β-Si3N4(0001) with surface densities of 6.0 nm⁻² for NH2 and 6.0 nm⁻² for NH, band of the bend of NH bonded to two Si (the higher in wavenumber of 2 such; one mode per cell) at the reacting site before the step N-H* + SiMe3Cl → N-SiMe2Cl* + CH4, cell covering 1.5 square nanometres
functional: PBEsol
remark: not checked against measurements
IR band intensity per simulation cell (electric field along the surface normal): 8.2 km/mol

V_O near the a-HfO2/a-In2O3 interface, 1.6 Å deep in amorphous In2O3 measured from interface 2, site bonded to 4 In atoms, Fermi level at its own VBM, O2 molecules as reservoir
functional: HSE06
remark: one site in one model; not checked against measurements
defect formation energy in charge state 0: 3.78 eV

otherwise clean Si(001)-2×1, reaction AsH* → As* + H* (decomposition of an adsorbed fragment; the group's H moves to a surface Si atom that is three or more bonds from its site) bridging neighbouring atoms of two dimers in one row (Si and Si), 2.36 nm² cell
functional: RPBE//r²SCAN+rVV10
remark: not checked against measurements; the path was followed in a higher electronic state; the reference surface relaxed to a lower form
reaction energy, E(products) − E(reactants): -0.63 eV

4H-silicon carbide, C self-interstitial (C_i), 4H structure, net charge -1, Cs-symmetric geometry
functional: RPBE at r²SCAN's lattice
bond length r(C–C) in the defect center: 1.431 Å

a-InGaZnO (In:Ga:Zn = 10:1:1), In atom (bonded to 5 O at 2.08 to 2.23 Å) (the lower in coupling of 2 such), pristine, quenched model 4
functional: r²SCAN with semicore states
remark: such values missed their lab check, which had only other elements; a learned potential made the glass
¹¹⁵In nuclear quadrupole coupling constant (C_Q): -212 MHz

isolated slab with 8 metal-atom layers built from bulk P21/c HfO2 in the (110) orientation, NH3 adsorbed on both faces, 3 per 38 Å² on each
functional: r²SCAN+rVV10
remark: not checked against measurements
mean bond distance from surface NH2 to its 2 neighbouring cations: 2.26 Å
average Bader charge per surface NH2 group with 2 cation neighbors: -0.62 e
average QTAIM charge of surface NH3 without cation coordination: 0.01 e
⟨d_M–NH3⟩ for 1-coordinate surface NH3: 2.32 Å
⟨q_Bader⟩ of μ_1-NH3 at the surface: 0.06 e
mean bond length of surface oxygen with 3 cation neighbours: 2.10 Å

rock salt Al0.75Sc0.25N with Mg on 12.5% of the cation sites and compensating vacancies on 4.17% of the N sites, stress-free, one quasi-random Al30Sc12Mg6N46 cell
functional: HSE06 on r²SCAN+rVV10 geometries
remark: not checked against measurements
ΔE_VBM with respect to the wurtzite phase (aligned at anion sites): 0.76 eV
ΔCBM vs. wurtzite, anion alignment: 0.25 eV

the reactant complex of the gas-phase abstraction Ni(tmeda)Cl2 + H → Ni(CH3N(CH3)CH2CHN(CH3)CH3)Cl2 + H2, doublet; tmeda: tetramethylethylenediamine
functional: PBE0-D3(BJ)//ωB97X-D3(BJ)
remark: not checked against measurements
enthalpy at 298 K with respect to the infinitely separated reactants: -98.0 kJ/mol

amorphous SiO2 with 4.1 OH per nm², reaction O-[C3H9Si]* + Ru(dmpd)2 → O-Ru(dmpd)* + [C3H9Si]dmpd (Ru(dmpd)2 = bis(2,4-dimethylpentadienyl)ruthenium) at a full inhibitor layer of (dimethylamino)trimethylsilane (bound by SiMe3(NMe2) + H* → SiC3H9* + C2H7N; 2.8 per nm²), 1.45 nm² cell
functional: rev-vdW-DF2//r²SCAN+rVV10
remark: not checked against measurements; from a constrained structure, not a true saddle; one patch of a glass that a learned potential made; the slab has a lower form
apparent barrier (transition state vs. separated reactants): 4.26 eV
energy barrier with respect to the adsorbed state: 4.79 eV

a-InGaZnO (In:Ga:Zn = 1:3:2), O atom (bonded to 1 In and 2 Ga; 2.14 Å from the defect) at an O vacancy holding two H (charge +2; as one H on metal and a hydroxyl; the missing O was bonded to 2 Ga and 1 Zn; nearest metals Ga at 1.9 Å, Ga at 2.0 Å, Zn at 2.9 Å, Ga at 3.3 Å and Ga at 3.3 Å)
functional: LAK on r²SCAN geometries
remark: such values missed their lab check; a learned potential made the glass
C_Q (e²qQ/h) of ¹⁷O: 4.44 MHz

tetragonal (P42/nmc) HfO2 with Eu on 6.25% of the cation sites and compensating vacancies on 1.56% of the O sites, stress-free, one quasi-random Hf30Eu2O63 cell
functional: r²SCAN+rVV10
remark: the tetragonal cell is distorted, and is tetragonal only on average
average effective coordination number of Eu: 7.8
mean bond distance of Eu to its bonded neighbours: 2.366 Å
average effective coordination number of Hf: 6.6
mean bond distance of Hf to its bonded neighbours: 2.134 Å
average effective coordination number of O: 3.4
mean bond distance of O to its bonded neighbours: 2.145 Å

gas-phase reaction Cr(CO)5(py) → Cr(CO)5 + pyridine, py: pyridine
functional: PBE0-D3(BJ)
Cr-N bond length to the leaving ligand in the reactant: 2.153 Å
total Mayer-Wiberg bond order to the leaving ligand: 0.29
reciprocal of the compliance constant of the bond that breaks: 116 N/m
q_Bader(leaving ligand) in the reactant: 0.08 e
electronic bond dissociation energy without fragment relaxation: 148 kJ/mol

zb-GaN:Ca,Ta with Ca on 8.33% and Ta on 4.17% of cation sites, zero stress, one Ga42Ca4Ta2N48 special quasirandom structure (SQS)
functional: LDA
remark: the same calculation in HSE06 missed its lab check
calculated E_gap (counting any defect levels): 1.19 eV

arsenic triselenide (As2Se3) (C2/m, monoclinic), interstitial W (W_i)
functional: DD-RSH-CAM
remark: a lower state may be missing; spin-orbit coupling matters here, and is left out; less sure for a partly filled d or f shell; a charge may not be stable; this method missed its lab check
(1+/2+) thermodynamic transition level above the valence band edge: 0.55 eV
(1+/2+) thermodynamic transition level below the conduction band edge: 0.38 eV
(0/1+) thermodynamic transition level above the valence band edge: 0.57 eV
donor ionization energy (0/1+): 0.37 eV
(2-/0) thermodynamic transition level above the valence band edge: 0.92 eV
(2-/0) thermodynamic transition level below the conduction band edge: 0.01 eV

the aqueous cleavage of the Si-N bond of Si(NHSiH3)2F-NHSiH3 (a cluster model of silicon nitride) by HF with H3O⁺, 3 further explicit waters, etchant at 1 mol/L, its parts already together, associative path
functional: DLPNO-CCSD(T)/CBS//B3LYP-D4 plus ωB97M-V/SMD solvation
remark: this method missed its lab check; the change with temperature is unreliable; ωB97M-V's Si-N barriers are far below those from measured etch rates
log10(k_Eyring/s⁻¹) per bond at 80 °C with 1 mol/L pre-associated etchant: 6.7

Al(acac)I2 adsorbed on Al/Rh-terminated RhAl(110), acac: acetylacetonate
functional: rev-vdW-DF2
remark: an adsorbate has partly split; some starts fell apart, so it may be short-lived
ΔE_ZPE upon adsorption: 0.01 eV
net atoms-in-molecules (AIM) charge of the adsorbate: 0.57 e
ΔΦ upon adsorption (1 adsorbate per 1.77 nm²): -1.20 eV
highest adsorbate normal-mode frequency (harmonic approximation): 3126 cm-1

low-density a-InGaZnO4 (4.75 g/cm³) with interstitial O, at a site where it rests at charge 0 as a peroxide ion, with O bonded to Ga at 1.94 Å, Zn at 2.21 Å, and O bonded to Ga at 2.05 Å, In at 2.21 Å, Fermi level at the conduction band minimum, against ½O2
functional: DD-PBE0
remark: a learned potential made the glass; not checked against measurements, and a related check on crystals missed; a single hole may be bound too weakly; one site in one model; includes a lasting rearrangement of the glass
formation energy in charge state -1: -1.11 eV

bare W(110), bis(ethylcyclopentadienyl)ruthenium adsorbed on a full inhibitor layer of butanal (bound by butanal → C4H7O* + ½ H2; 4.0 per nm²), less one molecule per cell,, 1.48 nm² cell, gas at 10 Pa
functional: transition-state theory on optB88-vdW//r²SCAN+rVV10
remark: not checked against measurements; with estimated vibrations
log10(θ) at adsorption-desorption equilibrium for the intact molecule, 250 °C, reactions ignored: -4.6

wurtzite AlN with Zn on 8.33% of the cation sites and Hf on 8.33% of the cation sites, (0001) film at +2% biaxial strain, one quasi-random Al40Zn4Hf4N48 cell
functional: r²SCAN+rVV10
remark: not checked against measurements
a: 3.225 Å
cell parameter c: 4.931 Å

reaction Ru(cymene)(chd)* → Ru(cyclo[C(C(CH3)2)CHCHC(CH3)CHCH])(chd)* + H* on Ru(0001), chd: 1,3-cyclohexadiene, cymene: p-cymene
functional: optB88-vdW//rev-vdW-DF2
remark: the same calculation in rev-vdW-DF2 missed its lab check
E_a from the adsorbed reactant: 0.34 eV
apparent activation energy relative to the gas-phase reactant: -1.42 eV

adsorbed MoO2Cl2 on the Si0.5Ge0.5(100)-2×1 surface with singly Cl-terminated dimers (one Cl per dimer atom), molecular adsorption, coverage 0.82 nm⁻²
functional: r²SCAN+rVV10
remark: one random arrangement of the alloy; at best metastable, as a reacted form is lower in r2SCAN+rVV10
net QTAIM charge of the adsorbate: -0.03 e
adsorption-induced vacuum level shift: -0.11 eV

tetragonal P42/nmc Hf0.5Zr0.5O2 with Pb substituting 6.25% of the cation sites and charge-compensating vacancies on 3.12% of the O sites, zero stress, one Hf15Zr15Pb2O62 special quasirandom structure (SQS)
functional: r²SCAN+rVV10
remark: the tetragonal cell is distorted, and is tetragonal only on average
average effective coordination number of O: 3.4
mean bond distance of O to its bonded neighbours: 2.146 Å

AlMe2Cl adsorbed on fluorinated anatase TiO2(001), with 4.7 terminal F per nm², molecular adsorption, coverage 0.78 nm⁻²
functional: r²SCAN+rVV10
remark: the real surface's reconstruction is left out
net QTAIM charge of the adsorbate: 0.21 e
adsorption-induced vacuum level shift: -0.29 eV

a-InGaZnO (In:Ga:Zn = 2:2:1), O atom (bonded to 3 In and 1 Ga; 2.67 Å from the defect) at interstitial H (charge -1; as H on metal; nearest metals In at 1.8 Å, In at 2.1 Å, Ga at 3.3 Å, Zn at 3.4 Å and In at 3.6 Å)
functional: HSE06 on r²SCAN geometries
remark: such values missed their lab check; a learned potential made the glass; usually not the lowest form at this charge; the sign means little, as η is near 1
C_Q (e²qQ/h) of ¹⁷O: 2.14 MHz

IrAl (Pm-3m, cubic), (210) face, outer planes as cut: Ir/Al/Ir/Al at depths of 0.0/0.7/1.3/2.0 Å
functional: RPBE//rev-vdW-DF2
remark: not checked against measurements
E_surf (at mid-range chemical potentials): 2.34 J/m²

gaseous CrO2(NH2)2
functional: PBE0-D3(BJ)
Cr-O internuclear separation (center-ligand): 1.550 Å
Cr-N internuclear separation (center-ligand): 1.799 Å
central Cr atomic charge from intrinsic atomic orbitals: 1.44 e
net Bader charge on the Cr center: 2.11 e

gas-phase reaction Cu(OAc)2 → Cu(OAc) + OAc
functional: PBE0-D3(BJ)
Cu-O bond length to the leaving ligand in the reactant: 1.962 Å
total Mayer-Wiberg bond order to the leaving ligand: 0.58
q_Bader(leaving ligand) in the reactant: -0.60 e
electronic bond dissociation energy without fragment relaxation: 379 kJ/mol

gas-phase dissociation PH2Ph → PH2 + Ph
functional: PBE0-D3(BJ)//ωB97X-D3(BJ)
remark: not checked against measurements
bond dissociation energy D_0: 3.41 eV

cobalt at the coincidence-lattice interface of rhodium (111) with the tantalum-terminated (0001) face of WC-type TaN, solute occupying the most open Rh site, one per 1.00 nm², surface cells matched 16:13, rotated by 13.9°, TaN strained 1.5% and 1.5%
functional: r2SCAN
remark: not checked against measurements; an idealized interface, with no sites tried inside the TaN
segregation energy ΔE_seg from a bulk Rh substitutional site (negative if bound): 0.20 eV

adsorbed XeF2 on bare Mo(110), coverage 0.89 per nm², reacted: split into Xe (on Mo) and 2 × F (on Mo), 2 Xe-F bonds opened
functional: r²SCAN+rVV10
ΔE_c,nl on adsorption (nonlocal dispersion term): -0.33 eV

LiPdH (P4/mmm), r2SCAN structure
functional: LAK + Boltzmann transport with a constant mean free path
remark: the same calculation in r2SCAN missed its lab check
Hall carrier density at 295 K from the absolute value of the average Hall coefficient: 7.14 ×10²² cm⁻³
Hall mobility at 295 K normalized to a 1 nm mean free path: 0.601 cm²/Vs

trimolybdenum silicide (Mo3Si) (Pm-3n, cubic), substitutional O (O_Si) in the off-centre configuration
functional: PBEsol + defect scattering theory
remark: not checked against measurements
dρ_0/dc (c → 0): 16.8 μΩ cm per at.%